Computed values

Compound  Space group  Case  Functional  Remark  Result
amorphous oxide of In and Ga in the atomic ratio 3:1  -  In atom (neighbours O at 2.10, 2.12, 2.15, 2.19, 2.22 and 2.41 Å; nearest metal Ga at 2.95 Å), defect-free, quenched sample 4  LAK ΔSCF on r2SCAN geometries  not checked against measurements; a learned potential made the glass  In 3d BE shift vs. mean In BE of the defect-free film -0.17 eV
Al2O3 in the amorphous state  -  one Ar atom, at one cell's bottleneck, in a ring of 6 Al and 6 O atoms, centred 1.42 Å from the nearest atom of the undisturbed glass, closest contact Ar to Al 2.45 Å  transition-state theory on r2SCAN+rVV10  not checked against measurements; a learned potential made the glass; bonds of the glass change; uncertain by an order of magnitude or more; a real film may be far more permeable  common logarithm of that cell's permeation coefficient in mol/(m s Pa) for a dilute gas at 25 °C -91.0; common logarithm of that cell's permeation coefficient in mol/(m s Pa) for a dilute gas at 200 °C -62.5; common logarithm of that cell's permeation coefficient in mol/(m s Pa) for a dilute gas at 400 °C -48.1
bare Ru(0001)  -  surface Ru atom (bonded to 9 Ru, and to F of the adsorbate; level with the adsorbate-free surface's top heavy atom; one of 8 alike) beside reacted NF3 (split into N (on Ru) and 3 × F (on Ru)), coverage 0.99 per nm²  r2SCAN ΔSCF on r2SCAN+rVV10 geometries  its lab check passed, but had no case like this; other products may be lower  ruthenium 3d5/2 electron binding energy below the Fermi level after calibration against a single experimental peak 279.75 eV; ΔBE(Ru 3d5/2) vs. the substrate peak -0.25 eV; Ru 3d5/2 core-level shift excluding final-state screening, relative to the same line of the substrate -0.17 eV; final-state relaxation term in BE(Ru 3d5/2) − BE(substrate Ru 3d5/2) -0.08 eV
reaction Al(C2H5)(acac)* → Al(acac)* + C2H5* on Al/Ir-terminated IrAl(110)  -  acac: acetylacetonate  RPBE//rev-vdW-DF2  this method puts whole depositions too far uphill  energy change of the surface reaction, each species adsorbed on its own -0.79 eV
amorphous TiO2 surface bearing 4.1 OH groups per nm²  -  reaction MoCl5 → MoCl4* + Cl* at a full inhibitor layer of ethanol (bound by EtOH + OH* → C2H5O* + H2O; 4.1 per nm²), less one molecule per cell,, 1.46 nm² cell, gas at 10 Pa  transition-state theory on r2SCAN+rVV10  not checked against measurements; from a constrained structure, not a true saddle; one patch of a glass that a learned potential made; the constraint may raise the top; the product can fall back, so it assumes a further step that takes 1 s; with estimated vibrations  log10 of the net turnover frequency in s⁻¹ at 250 °C, neglecting competing reactions 4.1; log10 of the net turnover frequency in s⁻¹ at 400 °C, neglecting competing reactions 1.0; log10 of the net turnover frequency in s⁻¹ at 550 °C, neglecting competing reactions -1.7
gas-phase electron–RuCl(OH) collision process yielding the Ru(OH)⁺ fragment ion, a neutral Cl atom and 2 free electrons  -  -  CCSD(T)//ωB97X-D3(BJ)  not checked against measurements  thermodynamic energy threshold E_thr at 0 K 11.90 eV
α-quartz SiO2  P3221  point defect As_O, net spin 1 μB at charge 0 and 0 μB at charge -1  r2SCAN  a lower state was found; such values missed their lab check  E_rel (q = 0, from the q = -1 geometry) 0.95 eV; Huang–Rhys factor in charge state 0, starting from the geometry of charge state -1 18; effective phonon energy ħΩ in charge state 0, along the 0/-1 configuration coordinate 39 meV; E_rel (q = -1, from the q = 0 geometry) 0.95 eV; Huang–Rhys factor in charge state -1, starting from the geometry of charge state 0 18; effective phonon energy ħΩ in charge state -1, along the 0/-1 configuration coordinate 40 meV
(0001)-oriented β-Si3N4 with 6.0 NH2 and 6.0 NH surface species per nm²  -  loss peak (mostly the scissor of NH2 bonded to Si) in the infrared difference spectrum (after less before, reacting groups only, field normal to the surface, 20 cm-1 line width) of the step Mo(CO)6 → Mo(CO)5* + CO, 1.5 nm² cell  r2SCAN+rVV10  such values missed their lab check in r2SCAN+rVV10; the product may have lower forms  harmonic normal-mode frequency 1534 cm-1
one bismuth atom on a free-standing, defect-free hexagonal BN monolayer  -  at the transition state for passing through  r2SCAN+rVV10  -  absolute out-of-plane displacement from the sheet mid-plane 0.05 angstrom; QTAIM charge of Bi 0.60 e; Hirshfeld-partitioned spin magnetization on Bi 0.61 μB; spin moment of the whole cell (N↑ − N↓) 1 μB; minimum Bi–N separation 2.13 angstrom; minimum Bi–B separation 2.17 angstrom
InGaZnO4 in the amorphous state  -  O atom (bonded to 2 In, 1 Ga and 1 Zn; to 2 In and 2 Ga without the defect; 3.10 Å from the defect) at an O vacancy (charge 0; the missing O was bonded to 1 In and 2 Ga; nearest metals Ga at 1.6 Å, Ga at 1.8 Å, In at 2.3 Å, Zn at 2.9 Å and Zn at 3.0 Å)  r2SCAN  such values missed their lab check; a learned potential made the glass  C_Q(¹⁷O) -3.14 MHz; EFG asymmetry parameter η 0.61
wet-etch step in which aqueous OH⁻ breaks the Zr-O bond of the ZrO2 cluster model ZrF3-OZr(OH)3  -  3 further explicit waters, etchant at 1 mol/L, hydrolysis  ωB97M-V/SMD//B3LYP-D4  this method missed its lab check; includes the metal's uptake of water; the metal may hold too few waters; forms with a further bridge, which can be much lower, were left out  ΔE_elec of the reactant complex vs. separated reactants -227.8 kJ/mol; electronic activation energy ΔE‡ for breaking the Zr–O bond, referenced to infinitely separated reactants -164.7 kJ/mol; electronic energy of the product complex relative to the isolated reactants -199.0 kJ/mol
hydroxylated (-111) surface of monoclinic HfO2 with 2.3 terminal OH/nm² and 2.3 bridging OH/nm²  -  band of the Hf-O stretch of OH bonded to Hf (one mode per cell) at the reacting site before the step (O)2HfCl2* + H2O → (O)2HfCl(OH)* + HCl (earlier: HfCl4 binds at O-H and loses Cl as HCl, then the grafted group loses Cl as HCl to another O-H), 1.3 nm² cell  PBEsol  such values missed their lab check in r2SCAN+rVV10  harmonic normal-mode frequency 556 cm-1
RhCl(CO) adsorbed on Al/Rh-terminated RhAl(110)  -  -  rev-vdW-DF2  -  net adsorbate charge (Bader partitioning of the electron density) -1.32 e; change in work function due to adsorption of one adsorbate per 1.01 nm² 0.44 eV; highest adsorbate normal-mode frequency (harmonic approximation) 1829 cm-1
amorphous multicomponent oxide with In, Ga and Zn cations in a mole ratio of 1:2:1  -  O atom (neighbours Ga at 1.86 Å (which has 4 O), Zn at 1.99 Å (4 O), In at 2.24 Å (5 O)), defect-free, quenched sample 3  LAK ΔSCF on r2SCAN geometries  not checked against measurements; a learned potential made the glass  O 1s BE shift vs. mean O BE of the defect-free film 0.10 eV
F at the Σ9 (221)[1-10] symmetric tilt boundary in face-centred cubic Cu  -  substituting for Cu, 1.3 solute atoms per nm²  PBEsol + Landauer transport  the same calculation in r2SCAN missed its lab check on pure metals' clean boundaries  solute-induced increase in specific grain boundary resistance 0.132 fΩ m²; AR 0.378 fΩ m²; mean reflection coefficient for electrons 30.1 %; areal Landauer conductance 0.7972 ×10¹⁵ S/m²
antipolar orthorhombic (Pbca) ZrO2 with Ca on 3.12% of the cation sites and compensating vacancies on 1.56% of the O sites  -  clamped to the polar phase's (111) plane at -2% biaxial strain, in its own lowest orientation, one quasi-random Zr31CaO63 cell  r2SCAN  not checked against measurements  relative energy with respect to the ferroelectric Pca2_1 film -15.8 meV per formula unit